When an O atom (neighbours Zn at 1.89 Å (which has 4 O), Zn at 1.96 Å (4 O), In at 2.14 Å (5 O); 2.31 Å from the defect) at an O vacancy (charge +2; the missing O was bonded to 2 In and 2 Zn; nearest metals Zn at 2.3 Å, In at 2.3 Å, In at 2.3 Å, Zn at 2.8 Å and Zn at 3.2 Å) in amorphous In-Ga-Zn oxide (In:Ga:Zn = 1:1:2) (1 eV broadening, energy scale calibrated to ZnO's measured peak) is calculated with r2SCAN with half a core hole (remark: such values missed their lab check; a learned potential made the glass), the peak energy of the O K-edge absorption (5th of 6 peaks) is 544.0 eV and the peak energy of the O K-edge absorption (6th of 6 peaks) is 547.3 eV. We ran LAK with a full core hole on r2SCAN geometries on an O atom (neighbours Ga at 1.86 Å (which has 5 O), In at 2.09 Å (5 O), In at 2.10 Å (5 O)) in a-In-Ga-O (cation ratio In:Ga = 1:2) (defect-free, quenched sample 3, 1 eV broadening, energy scale calibrated to ZnO's measured peak) (remark: such values missed their lab check; a learned potential made the glass) and found that its peak energy of the O K-edge absorption (5th of 5 peaks) is 546.5 eV. When an O atom (neighbours Ga at 1.85 Å (which has 4 O), Zn at 1.92 Å (4 O), Zn at 1.94 Å (4 O)) in amorphous Ga-Zn oxide (Ga:Zn = 1:2) (defect-free, quenched sample 1, 1 eV broadening, energy scale calibrated to ZnO's measured peak) is calculated with LAK with a full core hole on r2SCAN geometries (remark: such values missed their lab check; a learned potential made the glass), the peak energy of the O K-edge absorption (5th of 5 peaks) is 546.0 eV. When an O atom (neighbours Ga at 1.89 Å (which has 5 O), Zn at 1.90 Å (4 O), Zn at 1.91 Å (5 O); 3.95 Å from the defect) at an O vacancy (charge 0; the missing O was bonded to 1 In and 3 Zn; nearest metals Zn at 1.5 Å, In at 1.9 Å, Zn at 2.3 Å, Zn at 2.5 Å and Zn at 3.7 Å) in amorphous indium gallium zinc oxide with an atomic ratio of In:Ga:Zn = 2:1:2 (1 eV broadening, energy scale calibrated to ZnO's measured peak) is calculated with LAK with a full core hole on r2SCAN geometries (remark: such values missed their lab check; a learned potential made the glass), the peak energy of the O K-edge absorption (5th of 5 peaks) is 547.4 eV. We ran LAK with a full core hole on r2SCAN geometries on an O atom (neighbours Ga at 1.85 Å (which has 4 O), Ga at 1.87 Å (4 O), Ga at 2.03 Å (4 O); 2.97 Å from the defect) at an O vacancy (charge +2; the missing O was bonded to 3 Ga and 1 Zn; nearest metals Ga at 1.9 Å, Zn at 2.4 Å, Ga at 2.4 Å, Ga at 2.5 Å and Ga at 3.2 Å) in amorphous Ga-Zn oxide (Ga:Zn = 5:1) (1 eV broadening, energy scale calibrated to ZnO's measured peak) (remark: such values missed their lab check; a learned potential made the glass) and found that its peak energy of the O K-edge absorption (5th of 5 peaks) is 545.3 eV. When an O atom (neighbours In at 2.08 Å (which has 6 O), In at 2.22 Å (6 O), Zn at 2.25 Å (5 O), In at 2.27 Å (6 O)) in a-In-Zn-O (cation ratio In:Zn = 5:1) (defect-free, quenched sample 2, 1 eV broadening, energy scale calibrated to ZnO's measured peak) is calculated with r2SCAN with a full core hole (remark: such values missed their lab check; a learned potential made the glass), the peak energy of the O K-edge absorption (5th of 5 peaks) is 543.7 eV. We ran LAK with a full core hole on r2SCAN geometries on an O atom (neighbours Ga at 1.87 Å (which has 4 O), In at 2.20 Å (6 O), Zn at 2.22 Å (5 O), In at 2.24 Å (6 O)) in amorphous indium gallium zinc oxide with an atomic ratio of In:Ga:Zn = 2:3:1 (defect-free, quenched sample 7, 1 eV broadening, energy scale calibrated to ZnO's measured peak) (remark: such values missed their lab check; a learned potential made the glass) and found that its peak energy of the O K-edge absorption (5th of 5 peaks) is 545.2 eV. When an O atom (neighbours Ga at 1.90 Å (which has 5 O), Zn at 2.05 Å (4 O), Zn at 2.06 Å (4 O), In at 2.16 Å (7 O)) in amorphous indium gallium zinc oxide with an atomic ratio of In:Ga:Zn = 4:1:1 (defect-free, quenched sample 6, 1 eV broadening, energy scale calibrated to ZnO's measured peak) is calculated with r2SCAN with half a core hole (remark: such values missed their lab check; a learned potential made the glass), the peak energy of the O K-edge absorption (5th of 5 peaks) is 544.4 eV. When an O atom (neighbours Zn at 1.93 Å (which has 4 O), Zn at 2.11 Å (4 O), In at 2.18 Å (5 O), In at 2.33 Å (5 O); 2.49 Å from the defect) at an O vacancy (charge +2; the missing O was bonded to 1 In and 3 Zn; nearest metals Zn at 2.2 Å, In at 2.3 Å, Zn at 2.5 Å, Zn at 2.5 Å and Zn at 3.4 Å) in amorphous indium gallium zinc oxide with an atomic ratio of In:Ga:Zn = 3:1:2 (1 eV broadening, energy scale calibrated to ZnO's measured peak) is calculated with LAK with a full core hole on r2SCAN geometries (remark: such values missed their lab check; a learned potential made the glass), the peak energy of the O K-edge absorption (5th of 5 peaks) is 545.5 eV.